{"formula": "Ge(100)-2×1 with the dangling bond of every dimer atom saturated by one H", "case": "etch step (*Ge)Ge(OH)3 + H2O(g) → *GeH + Ge(OH)4(g) (H2O breaking the last Ge-Ge back bond; once the site has reacted with 2 H2O), supercell cross-section 1.28 nm²", "xc": "r²SCAN+rVV10", "remark": "may include the relief of strain in an etched pit", "zero-point correction to the reaction energy (from the separated reactants to the separated products) [eV]": -0.02}